{"compound": "VTi2Si3C6", "space_group": "P3m1, #156", "system": "-2% [11-20] uniaxial strain", "method": "GGA-PBEsol", "density of states within about 0.4 eV of the Fermi energy [states/eV per atom]": 0.297, "strain energy per atom [meV/atom]": 4.520, "uniaxial stress (+ tensile, − compressive) [GPa]": -6.345}
{"compound": "V2TiReS8", "space_group": "Pm, #6", "method": "DFT-LDA", "density of states within about 0.4 eV of the Fermi energy [states/eV per atom]": 0.521}
{"compound": "In3NAsSb", "space_group": "Cm, #8", "system": "Cm ordered phase, 33% dissimilar pairs", "method": "BEEF-vdW", "density of states within about 0.4 eV of the Fermi energy [states/eV per atom]": 0.191}
{"compound": "Co8Fe4SnSi3", "space_group": "Pm-3m, #221", "method": "optB88-vdW+SOC", "density of states within about 0.4 eV of the Fermi energy [states/eV per atom]": 1.137, "maximum site-projected spin moment [Bohr magnetons]": 2.695, "maximum absolute local orbital moment [Bohr magnetons]": 0.082}
{"compound": "Pt4S3SeTe4", "space_group": "P3m1, #156", "method": "vdW-DF2", "remark": "doubtful", "density of states within about 0.4 eV of the Fermi energy [states/eV per atom]": 0.690}
{"compound": "Ni8As2P", "space_group": "C2/m, #12", "system": "(001) biaxial strain, ε = -0.8%", "method": "r2SCAN meta-GGA", "density of states within about 0.4 eV of the Fermi energy [states/eV per atom]": 0.538, "strain energy per atom [meV/atom]": 1.090, "mean biaxial stress (tension positive) [GPa]": -1.952}
{"compound": "IrRh3Ni12", "space_group": "Imm2", "method": "r2SCAN meta-GGA", "density of states within about 0.4 eV of the Fermi energy [states/eV per atom]": 1.099, "spin polarization near EF [%]": -72.64, "maximum site-projected spin moment [Bohr magnetons]": 1.016}
{"compound": "NbCu3Al8", "space_group": "C222", "system": "at 12 GPa", "method": "LAK", "density of states within about 0.4 eV of the Fermi energy [states/eV per atom]": 0.283}
{"compound": "Ca4Ni4Si3Ge", "space_group": "R3, #146", "method": "HISS", "density of states within about 0.4 eV of the Fermi energy [states/eV per atom]": 0.220}
{"compound": "Sb3AsTe3", "space_group": "R-3m, #166", "method": "rev-vdW-DF2", "remark": "doubtful", "density of states within about 0.4 eV of the Fermi energy [states/eV per atom]": 0.209}
{"compound": "FeZn6", "space_group": "Fm-3m", "system": "no spin", "method": "DFT-LDA", "density of states within about 0.4 eV of the Fermi energy [states/eV per atom]": 0.454}
{"compound": "Pt3PdSe8", "space_group": "R-3m", "system": "+5.4% shear strain between [11-20] and [0001]", "method": "r2SCAN-L", "density of states within about 0.4 eV of the Fermi energy [states/eV per atom]": 0.153}
{"compound": "W2Pt2AlCu", "space_group": "P2_1/m, #11", "method": "BLYP", "density of states within about 0.4 eV of the Fermi energy [states/eV per atom]": 0.538}
{"compound": "Zr5Sb4", "space_group": "P6_3/mcm, #193", "method": "GGA-PBEsol", "density of states within about 0.4 eV of the Fermi energy [states/eV per atom]": 0.590}
{"compound": "Ru4NiCu3Al8", "space_group": "Amm2, #38", "system": "(010) biaxial strain, ε = -1%", "method": "WC", "density of states within about 0.4 eV of the Fermi energy [states/eV per atom]": 0.356}
{"compound": "GdAg2In", "space_group": "P4/mmm", "system": "P4/mmm order with 33% unlike pairs", "method": "r2SCAN meta-GGA", "density of states within about 0.4 eV of the Fermi energy [states/eV per atom]": 0.514, "spin polarization near EF [%]": 13.60, "maximum site-projected spin moment [Bohr magnetons]": 6.893}
{"compound": "Au4In3Sn3Sb2", "space_group": "R3m, #160", "system": "(0001) biaxial strain, ε = +1%", "method": "PBEsol+D3(BJ)", "density of states within about 0.4 eV of the Fermi energy [states/eV per atom]": 0.441}
{"compound": "MnZn", "space_group": "P4/mmm", "system": "spins up-up-down", "method": "WC", "density of states within about 0.4 eV of the Fermi energy [states/eV per atom]": 1.009, "spin polarization near EF [%]": -18.90, "maximum site-projected spin moment [Bohr magnetons]": 2.927, "ΔE vs. the calculation with initially parallel spins [meV per Mn atom]": 114.2, "observed": "Mn0.50Zn0.50 (alloy, β1, CsCl type, Pm-3m): ordered moment = 3.4 μB (for Mn, canted, total Mn moment, neutron diffraction)"}
{"compound": "LiCu2F4", "space_group": "Fd-3m, #227", "system": "constrained to the LiAg2F4 lattice", "method": "WC", "density of states within about 0.4 eV of the Fermi energy [states/eV per atom]": 0.787, "spin polarization near EF [%]": -88.56, "maximum site-projected spin moment [Bohr magnetons]": 0.426}
{"compound": "SrCaNb2O6", "space_group": "Pmn2_1, #31", "method": "HSE06 hybrid DFT", "density of states within about 0.4 eV of the Fermi energy [states/eV per atom]": 0.230}
{"compound": "ordered Sn3Te0.5Se0.5", "space_group": "Pmm2, #25", "system": "(010) biaxial strain, ε = +0.8%", "method": "TM", "remark": "doubtful", "density of states within about 0.4 eV of the Fermi energy [states/eV per atom]": 0.404}
{"compound": "Ni12AlP3", "space_group": "P4/mmm", "system": "at 6 GPa", "method": "HSE06 hybrid DFT", "density of states within about 0.4 eV of the Fermi energy [states/eV per atom]": 0.385}
{"compound": "CrN", "space_group": "I4/mmm", "system": "+2% biaxial strain in the (110) plane", "method": "optB86b-vdW", "density of states within about 0.4 eV of the Fermi energy [states/eV per atom]": 0.756, "maximum site-projected spin moment [Bohr magnetons]": 2.398, "observed": "unstrained CrN (orthorhombic, Pnma): ordered moment = 2.4 μB (for Cr)"}
{"compound": "CaZn7O12", "space_group": "Im-3, #204", "system": "biaxially strained by +3% in the (001) plane, cell otherwise fixed", "method": "vdW-DF2", "density of states within about 0.4 eV of the Fermi energy [states/eV per atom]": 0.963}